{"formula": "splitting of Mo(CH2CHCH2)(CO)* into co-products Mo(CO)* and CH2CHCH2* on the (321) face of molybdenum", "xc": "rev-vdW-DF2", "remark": "this method missed its lab check", "activation barrier relative to the adsorbed reactant [eV]": 0.57}
{"formula": "decomposition of adsorbed SiI3OC(CH3)(CHC(CH3)(O)) to adsorbed acetylacetonate and adsorbed SiI3 on the ruthenium/silicon-terminated (110) face of RuSi in the CsCl structure", "case": "acac: acetylacetonate", "xc": "RPBE//rev-vdW-DF2", "remark": "a lower, chelated state may have been missed; it probably has a faster way to split; only an estimate, as no saddle converged; the reactant is unbound in this method, so this means little", "activation barrier relative to the adsorbed reactant [eV]": 0.64}
{"formula": "the reaction SiBr3CH3* → SiBr2CH3* + Br* on Si-terminated NbSi2(10-12)", "xc": "optB88-vdW//rev-vdW-DF2", "remark": "the same calculation in rev-vdW-DF2 missed its lab check; the surface itself rearranges", "activation barrier relative to the adsorbed reactant [eV]": 0.39, "ETS relative to the gas-phase reactant [eV]": -0.17}
{"formula": "the reaction SiCHCH2* → CH2CH* + Si* on Cu(111)", "xc": "optB88-vdW//rev-vdW-DF2", "remark": "the same calculation in rev-vdW-DF2 missed its lab check; the saddle has no imaginary mode on a rigid slab", "activation barrier relative to the adsorbed reactant [eV]": 0.97}
{"formula": "the reaction CO* → C* + O* on Si-terminated CoSi2(111) precovered with 16.1 Si per nm²", "case": "1.12 nm² cell", "xc": "RPBE//rev-vdW-DF2", "remark": "the reactant is unbound in this method, so this means little", "activation barrier relative to the adsorbed reactant [eV]": 1.87}
{"formula": "CH3NC(CH3)NCH2* → CH3CNCH3* + CH2N* on Al/Sc-terminated Al3Sc(111)", "xc": "RPBE//rev-vdW-DF2", "activation barrier relative to the adsorbed reactant [eV]": 1.08, "ETS relative to the gas-phase reactant [eV]": -0.62}
{"formula": "reaction AlH(N(CH3)2)2* → AlH(N(CH3)2)* + N(CH3)2* on Al-terminated Al3Ta(110)", "xc": "r2SCAN+rVV10//rev-vdW-DF2", "remark": "the same calculation in rev-vdW-DF2 missed its lab check", "activation barrier relative to the adsorbed reactant [eV]": 1.14, "ETS relative to the gas-phase reactant [eV]": -2.16}
{"formula": "the reaction CNH* → NH* + C* on Si-terminated IrSi(011) (axes b < a < c)", "xc": "RPBE//rev-vdW-DF2", "activation barrier relative to the adsorbed reactant [eV]": 2.34}
{"formula": "the reaction SiIOCH(CH2N(CH3)2)(CH3)* → SiOCH(CH2N(CH3)2)(CH3)* + I* on Ni/Si-terminated NiSi(111)", "xc": "optB88-vdW//rev-vdW-DF2", "remark": "the same calculation in rev-vdW-DF2 missed its lab check", "activation barrier relative to the adsorbed reactant [eV]": 0.04}
{"formula": "reaction Hf(MeCp)(NH2)* → Hf(MeCp)(NH)* + H* on Hf/N-terminated HfN(100)", "xc": "rev-vdW-DF2", "remark": "this method missed its lab check; the program warned about an electronic state; the barrier may be too low, as DFT didn't follow the whole path", "activation barrier relative to the adsorbed reactant [eV]": 0.71}
{"formula": "splitting of Si(CH3)(OH)* into co-products CH3* and SiOH* on the (110) face of tungsten", "xc": "optB88-vdW//rev-vdW-DF2", "remark": "the same calculation in rev-vdW-DF2 missed its lab check", "activation barrier relative to the adsorbed reactant [eV]": 0.64}
{"formula": "reaction Ni(Me-amd)* → Ni* + Me-amd* on Si-terminated NiSi2(111)", "case": "Me-amd: N,N'-dimethylacetamidinate", "xc": "RPBE//rev-vdW-DF2", "remark": "a much lower path may exist", "activation barrier relative to the adsorbed reactant [eV]": 1.29}
{"formula": "the reaction CNH* → CN* + H* on Ru(10-15)", "xc": "RPBE//rev-vdW-DF2", "activation barrier relative to the adsorbed reactant [eV]": 1.14}
{"formula": "reaction Rh(EtCp)(cod)* → Rh(EtCp)* + cod* on Rh(111)", "case": "cod: 1,5-cyclooctadiene", "xc": "r2SCAN+rVV10//rev-vdW-DF2", "remark": "the same calculation in rev-vdW-DF2 missed its lab check; DFT didn't follow the whole path; the slab's lower magnetic state isn't used", "activation barrier relative to the adsorbed reactant [eV]": 1.59, "ETS relative to the gas-phase reactant [eV]": -0.37}
{"formula": "dissociation of adsorbed MoBr2 into MoBr* and Br* on Si-terminated Mo3Si(110)", "xc": "optB88-vdW//rev-vdW-DF2", "remark": "the same calculation in rev-vdW-DF2 missed its lab check", "activation barrier relative to the adsorbed reactant [eV]": 0.37}
{"formula": "decomposition of surface-bound CH3CHCHCH2 to surface-bound CH2CHCHCH2 and hydrogen adatom on Ir(111)", "xc": "optB88-vdW//rev-vdW-DF2", "remark": "the same calculation in rev-vdW-DF2 missed its lab check", "activation barrier relative to the adsorbed reactant [eV]": 0.67}
{"formula": "reaction Ta(CO)* → Ta* + CO* on N-terminated ε-TaN(10-11)", "xc": "rev-vdW-DF2", "remark": "this method missed its lab check", "activation barrier relative to the adsorbed reactant [eV]": 1.11}
{"formula": "MoO2Br2* → MoO2Br* + Br* on O-precovered, Si-terminated tetragonal MoSi2(112) (12.1 O/nm²)", "case": "simulation cell of 1.24 nm² in the surface plane", "xc": "r2SCAN+rVV10//rev-vdW-DF2", "remark": "the same calculation in rev-vdW-DF2 missed its lab check on clean surfaces' barriers; the surface itself rearranges; the layer rearranges into a higher form than its reference, and a lower one may exist; it may split as it lands; the layer has a lower arrangement that the search missed; may include a further rebuilding of the surface", "activation barrier relative to the adsorbed reactant [eV]": 1.99}
{"formula": "the reaction CH3CHC* → CH2CHC* + H* on Mo/N-terminated β-Mo2N(001)", "xc": "RPBE//rev-vdW-DF2", "activation barrier relative to the adsorbed reactant [eV]": 0.98}
{"formula": "dissociation of adsorbed CH2C(CH2)C(CH2)CH2 into CH2C(CH)C(CH2)CH2* and H* on Al-terminated RuAl(100)", "xc": "rev-vdW-DF2", "remark": "this method missed its lab check", "activation barrier relative to the adsorbed reactant [eV]": 1.84}
{"formula": "Al(N(CH3)2)I* → AlI* + N(CH3)2* on the Al-terminated Al3Ti(110) surface", "xc": "r2SCAN+rVV10//rev-vdW-DF2", "remark": "the same calculation in rev-vdW-DF2 missed its lab check", "activation barrier relative to the adsorbed reactant [eV]": 1.08}
{"formula": "elementary step CH2C(ads) → CH2(ads) + C(ads) on tetragonal WSi2(112) with Si termination", "xc": "optB88-vdW//rev-vdW-DF2", "remark": "the same calculation in rev-vdW-DF2 missed its lab check; the surface itself rearranges; the saddle has no imaginary mode on a rigid slab; the saddle is mainly another motion than the bond's breaking", "activation barrier relative to the adsorbed reactant [eV]": 1.16}
{"formula": "dissociation of adsorbed CH3CHCH2 into adsorbed CH3CHCH and H on the Co/Si-terminated CoSi(100) surface", "xc": "r2SCAN+rVV10//rev-vdW-DF2", "remark": "the same calculation in rev-vdW-DF2 missed its lab check; the slab's lower magnetic state isn't used", "activation barrier relative to the adsorbed reactant [eV]": 0.95, "ETS relative to the gas-phase reactant [eV]": -0.52}
{"formula": "SiClF3* → SiF3* + Cl* on the Si-terminated C54-TiSi2(111) surface", "xc": "rev-vdW-DF2", "remark": "this method missed its lab check", "activation barrier relative to the adsorbed reactant [eV]": 0.68, "ETS relative to the gas-phase reactant [eV]": 0.43}
{"formula": "the reaction Ti(CH3CH(CH2)CH3)I3* → TiI3* + CH3CH(CH2)CH3* on Al-terminated γ-TiAl(110)", "xc": "optB88-vdW//rev-vdW-DF2", "remark": "the same calculation in rev-vdW-DF2 missed its lab check", "activation barrier relative to the adsorbed reactant [eV]": 0.34}
{"formula": "the reaction Cu(acac)2* → Cu(CH3C(O)CHC(CH2)O)(acac)* + H* on Al-terminated θ-CuAl2(001) precovered with 21.9 Cu per nm²", "case": "1.83 nm² cell, acac: acetylacetonate", "xc": "r2SCAN+rVV10//rev-vdW-DF2", "remark": "the same calculation in rev-vdW-DF2 missed its lab check on clean surfaces' barriers; the surface itself rearranges; the layer rearranges into a lower form than its reference; an adsorbed state may be short-lived; it may split as it lands; counts from the reactant's rearranged layer; the top may be too high, as its layer is in a higher form than the reactant's; the layer is metastable", "activation barrier relative to the adsorbed reactant [eV]": 0.86}
{"formula": "reaction EtCpH* → (EtCp)* + H* on Al/Ni-terminated NiAl(110)", "case": "EtCpH: 1-ethylcyclopentadiene", "xc": "r2SCAN+rVV10//rev-vdW-DF2", "remark": "the same calculation in rev-vdW-DF2 missed its lab check", "activation barrier relative to the adsorbed reactant [eV]": 0.58, "ETS relative to the gas-phase reactant [eV]": -0.34}
{"formula": "reaction Pt(CH3C(O)CHC(CH2)O)* → Pt* + CH3C(O)CHC(CH2)O* on Si-terminated PtSi(011) (axes b < a < c)", "xc": "r2SCAN+rVV10//rev-vdW-DF2", "remark": "the same calculation in rev-vdW-DF2 missed its lab check", "activation barrier relative to the adsorbed reactant [eV]": 0.32}
{"formula": "the reaction Ti(NH3)Br4* → Ti(NH3)Br3* + Br* on N/Ti-terminated TiN(100)", "xc": "rev-vdW-DF2", "remark": "this method missed its lab check", "activation barrier relative to the adsorbed reactant [eV]": 0.75}
{"formula": "CHCHCCHCH dissociation into CHCHC and C2H2 on the Ni-terminated (100) surface of δ-Ni2Si (lattice axes b < a < c)", "xc": "RPBE//rev-vdW-DF2", "activation barrier relative to the adsorbed reactant [eV]": 1.55}
{"formula": "reaction HCl* → Cl* + H* on Si-terminated ZrSi2(021) (axes c < a < b)", "xc": "rev-vdW-DF2", "remark": "this method missed its lab check; the saddle is mainly another motion than the bond's breaking", "activation barrier relative to the adsorbed reactant [eV]": 0.05, "ETS relative to the gas-phase reactant [eV]": -0.18}
{"formula": "cyclo[CH(SiI3)CHCHCHCH](a) → cyclo[CH(SiI2)CHCHCHCH](a) + I(a) step on a TaSi2(10-12) slab with Si termination", "xc": "r2SCAN+rVV10//rev-vdW-DF2", "remark": "the same calculation in rev-vdW-DF2 missed its lab check", "activation barrier relative to the adsorbed reactant [eV]": 1.10, "ETS relative to the gas-phase reactant [eV]": -0.56}